{"formula": "unsupported (-111) nanosheet comprising 6 cationic layers of m-ZrO2 (P21/c)", "case": "2×1 cell, bare, doped with 1 Si for Zr per 89 Å² cell, dopants in the second cation layer", "xc": "r²SCAN+rVV10", "remark": "not checked against measurements", "mean effective coordination number of Si": 4.0, "mean bond length of Si [Å]": 1.658, "mean Bader charge of Si [e]": 3.19, "mean change in the bond vectors far from the dopants [Å]": 0.01}